Calculations on an In atom (neighbours O at 2.07, 2.10, 2.30, 2.34 and 2.61 Å; nearest metal Ga at 3.04 Å; 2.12 Å from the defect) with the most spin in its sphere at an O vacancy holding two H (charge +1; as H2; the missing O was bonded to 2 In and 1 Ga; nearest metals In at 2.1 Å, Ga at 2.3 Å, In at 3.0 Å, Ga at 3.7 Å and Ga at 3.8 Å) in amorphous InGaZnO4 with LAK on r2SCAN geometries (remark: a learned potential made the glass; it may ionize in a larger cell; this form is never the stable one in HSE06) yield a net s spin on the atom (in its PAW sphere) of 0.207 electrons, a net p spin on the atom (in its PAW sphere) of 0.090 electrons and a net d spin on the atom (in its PAW sphere) of -0.008 electrons.
Calculations on an O atom (neighbours In at 2.11 Å (which has 5 O), In at 2.14 Å (4 O), In at 2.18 Å (6 O); 3.23 Å from the defect) at an O vacancy (charge +1; the missing O was bonded to 4 In; nearest metals In at 1.9 Å, In at 2.1 Å, In at 2.3 Å, In at 2.8 Å and Zn at 3.8 Å) in amorphous oxide with a metal composition of In:Ga:Zn = 3:1:1 with DFT-r2SCAN (remark: a learned potential made the glass; the structure isn't a minimum in HSE06; this form is never the stable one in HSE06) yield a net s spin on the atom (in its PAW sphere) of 0.006 electrons and a net p spin on the atom (in its PAW sphere) of 0.081 electrons.
Calculations on an O atom (neighbours Zn at 1.89 Å (which has 4 O), In at 2.03 Å (4 O), In at 2.06 Å (6 O); 3.86 Å from the defect) at an O vacancy (charge +1; the missing O was bonded to 1 In, 1 Ga and 1 Zn; nearest metals In at 2.1 Å, Ga at 2.2 Å, Zn at 2.4 Å, Zn at 3.2 Å and Ga at 3.2 Å) in amorphous oxide with a metal composition of In:Ga:Zn = 1:3:6 with LAK on r2SCAN geometries (remark: a learned potential made the glass; it may ionize in a larger cell; this form is never the stable one in HSE06) yield a net s spin on the atom (in its PAW sphere) of 0.004 electrons and a net p spin on the atom (in its PAW sphere) of 0.038 electrons.
With DFT-r2SCAN, we obtain for an O atom (neighbours Ga at 1.95 Å (which has 4 O), Zn at 2.01 Å (4 O), Zn at 2.11 Å (4 O), In at 2.21 Å (6 O); 2.56 Å from the defect) at interstitial H (charge 0; as H on metal; nearest metals Zn at 1.6 Å, Ga at 2.5 Å, Zn at 2.8 Å, Ga at 3.0 Å and In at 3.2 Å) in amorphous oxide with a metal composition of In:Ga:Zn = 1:3:2 (remark: a learned potential made the glass; the structure isn't a minimum in HSE06; this form is never the stable one in HSE06) a net s spin on the atom (in its PAW sphere) of 0.007 electrons and a net p spin on the atom (in its PAW sphere) of 0.127 electrons.
With DFT-r2SCAN, we obtain for a Ga atom (neighbours O at 1.79, 1.85, 1.87 and 2.00 Å; nearest metal Ga at 2.91 Å; 3.93 Å from the defect) at an O vacancy (charge +1; the missing O was bonded to 3 Ga; nearest metals Ga at 1.7 Å, Ga at 1.9 Å, Ga at 2.6 Å, Zn at 3.4 Å and Ga at 3.4 Å) in amorphous oxide with a metal composition of In:Ga:Zn = 1:4:1 (remark: a learned potential made the glass; this form is never the stable one in HSE06) a net s spin on the atom (in its PAW sphere) of -0.001 electrons, a net p spin on the atom (in its PAW sphere) of -0.002 electrons and a net d spin on the atom (in its PAW sphere) of 0.002 electrons.
Calculations on an In atom (neighbours O at 2.08, 2.13, 2.16, 2.20 and 2.23 Å; nearest metal In at 3.08 Å; 4.96 Å from the defect) at an O vacancy holding one H (charge 0; as H on metal; the missing O was bonded to 3 In; nearest metals In at 2.1 Å, In at 2.5 Å, In at 2.5 Å, In at 3.3 Å and In at 3.6 Å) in amorphous In2O3 with LAK on r2SCAN geometries (remark: a learned potential made the glass; it may ionize in a larger cell; this form is never the stable one in HSE06) yield a net s spin on the atom (in its PAW sphere) of 0.003 electrons, a net p spin on the atom (in its PAW sphere) of 0.002 electrons and a net d spin on the atom (in its PAW sphere) of 0.001 electrons.
Calculations on an In atom (neighbours O at 2.08, 2.09, 2.13, 2.33 and 2.49 Å; nearest metal In at 3.18 Å; 2.14 Å from the defect) with the most spin in its sphere at an O vacancy (charge +1; the missing O was bonded to 3 In; nearest metals In at 2.1 Å, In at 2.4 Å, In at 3.2 Å, In at 3.3 Å and Ga at 3.5 Å) in amorphous oxide with a metal composition of In:Ga:Zn = 3:2:1 with LAK on r2SCAN geometries (remark: a learned potential made the glass; it may ionize in a larger cell; this form is never the stable one in HSE06) yield a net s spin on the atom (in its PAW sphere) of 0.080 electrons, a net p spin on the atom (in its PAW sphere) of 0.046 electrons and a net d spin on the atom (in its PAW sphere) of 0.000 electrons.
Calculations on an O atom (neighbours Zn at 1.98 Å (which has 5 O), Zn at 2.02 Å (4 O), Zn at 2.02 Å (4 O), In at 2.16 Å (5 O); 2.42 Å from the defect) at interstitial H (charge 0; as H on metal; nearest metals Zn at 1.7 Å, In at 2.1 Å, In at 2.4 Å, In at 3.0 Å and In at 3.3 Å) in amorphous In-Zn oxide (In:Zn = 1:1) with HSE06 on r2SCAN geometries (remark: a learned potential made the glass; the structure isn't a minimum in HSE06; this form is never the stable one in HSE06) yield a net s spin on the atom (in its PAW sphere) of 0.004 electrons and a net p spin on the atom (in its PAW sphere) of 0.135 electrons.
With LAK on r2SCAN geometries, we obtain for an In atom (neighbours O at 2.02, 2.05, 2.12 and 2.18 Å; nearest metal Ga at 3.11 Å; 2.12 Å from the defect) at an O vacancy (charge +1; the missing O was bonded to 3 In and 1 Ga; nearest metals In at 2.1 Å, In at 2.1 Å, Ga at 2.4 Å, In at 2.6 Å and In at 3.6 Å) in amorphous In-Ga oxide (In:Ga = 3:1) (remark: a learned potential made the glass; it may ionize in a larger cell; this form is never the stable one in HSE06) a net s spin on the atom (in its PAW sphere) of 0.027 electrons, a net p spin on the atom (in its PAW sphere) of 0.025 electrons and a net d spin on the atom (in its PAW sphere) of 0.010 electrons.
Calculations on a Zn atom (neighbours O at 1.92, 1.96, 1.97 and 1.99 Å; H at 1.77 Å; nearest metal Ga at 2.91 Å; 1.77 Å from the defect) at an O vacancy holding two H (charge +1; as two H on metals; the missing O was bonded to 2 Ga and 2 Zn; nearest metals Ga at 2.2 Å, Zn at 2.4 Å, Ga at 2.4 Å, Zn at 2.6 Å and Ga at 3.6 Å) in amorphous Ga-Zn oxide (Ga:Zn = 2:1) with DFT-r2SCAN (remark: a learned potential made the glass; this form is never the stable one in HSE06) yield a net s spin on the atom (in its PAW sphere) of -0.008 electrons, a net p spin on the atom (in its PAW sphere) of 0.001 electrons and a net d spin on the atom (in its PAW sphere) of 0.072 electrons.
Calculations on an O atom (neighbours Ga at 1.87 Å (which has 4 O), Ga at 1.98 Å (5 O), Ga at 2.10 Å (6 O); 3.21 Å from the defect) at an O vacancy (charge +1; the missing O was bonded to 3 Ga; nearest metals Ga at 1.9 Å, Ga at 2.4 Å, Ga at 3.0 Å, Ga at 3.2 Å and Ga at 3.7 Å) in amorphous Ga2O3 with HSE06 on r2SCAN geometries (remark: a learned potential made the glass; this form is never the stable one in HSE06) yield a net s spin on the atom (in its PAW sphere) of 0.006 electrons and a net p spin on the atom (in its PAW sphere) of 0.039 electrons.
Calculations on a Zn atom (neighbours O at 1.88, 1.88, 2.00 and 2.30 Å; H at 1.72 Å; nearest metal In at 3.16 Å; 1.72 Å from the defect) at interstitial H (charge 0; as H on metal; nearest metals Zn at 1.7 Å, In at 1.8 Å, Zn at 2.7 Å, Ga at 3.3 Å and In at 3.4 Å) in amorphous oxide with a metal composition of In:Ga:Zn = 1:1:2 with DFT-r2SCAN (remark: a learned potential made the glass; the structure isn't a minimum in HSE06; this form is never the stable one in HSE06) yield a net s spin on the atom (in its PAW sphere) of -0.008 electrons, a net p spin on the atom (in its PAW sphere) of -0.005 electrons and a net d spin on the atom (in its PAW sphere) of 0.087 electrons.